Computed values

| crystal | space group | system | theory | remark | E_form [eV] |
|---|---|---|---|---|---|
| PbCdBr2I2 | C2/m | point defect Br(I)[0], 36-atom cell, from the pure elements | HSE06+D3(BJ) | doubtful: it includes the strain energy of another functional's geometry | -0.19 |
| InAl3N4 | Amm2 | neutral Al interstitial, 32-atom cell, from the pure elements | DFT-HSE06 | doubtful: it includes the strain energy of another functional's geometry | 6.28 |
| Ta3Nb2 | I4/mmm | point defect Nb(Ta)[0] (next to 8 Nb), 25-atom cell, Nb-rich | DFT-r2SCAN | - | -0.04 |
| CaRhCu4 | F-43m | neutral Ca vacancy, 24-atom cell, from the pure elements | vdW-DF3-opt1 | doubtful: it includes the strain energy of another functional's geometry | 3.43 |
| BaZnAl3 | I4mm | neutral Al interstitial, 45-atom cell, from the pure elements | r2SCAN+SOC | - | 1.43 |
| Sr2HfTiO6 | C2/m | point defect Hf(Sr)[0], 30-atom cell, from the pure elements | DFT-PBEsol | - | 2.50 |
| NbW | P4/nmm | point defect Nb(W)[0], 32-atom cell, W-rich | DFT-r2SCAN | - | 0.18 |
| Ba4ScBi3O12 | Im-3m | point defect Sc(Bi)[0], 40-atom cell, from the pure elements | MACE-MPA-0 (machine-learned potential) | - | -5.77 |
| HfNiGe | F-43m | point defect V(Ge)[0], 24-atom cell, from the pure elements | DFT (LDA) | doubtful: it includes the strain energy of another functional's geometry | 4.81 |
| Pd3Au7 | C2/m | point defect V(Pd)[0] (next to 10 Au and 2 Pd), 30-atom cell, Au-rich | BEEF-vdW | doubtful: it includes the strain energy of another functional's geometry | 0.44 |
| HfGe3O8 | C2/m | point defect H(i)[0], 36-atom cell, from the pure elements | optB88-vdW | doubtful: it includes the strain energy of another functional's geometry | 1.58 |
| CuGa4AlTe8 | P-42m | point defect Cu(Ga)[0], 28-atom cell, from the pure elements | DFT-r2SCAN | - | 1.13 |
| TiFe2Al | P4/mmm | neutral O interstitial, 32-atom cell, from the pure elements | DFT-r2SCAN | doubtful: the cells may be in different spin or electronic states, so their differences needn't come from the stated change | -2.58 |
| CuAuSn | F-43m | point defect V(Sn)[0], 24-atom cell, from the pure elements | DFT-PBEsol | - | 2.01 |
| Fe2CrCSn | P4/mmm | point defect Fe(Cr)[0], 30-atom cell, from the pure elements | PET-OMat-S (machine-learned potential) | - | 0.05 |
| ZrRuP | P31m | point defect V(P)[0] (next to 6 Ru and 3 Zr), 27-atom cell, from the pure elements | AM05 | doubtful: it includes the strain energy of another functional's geometry | 3.00 |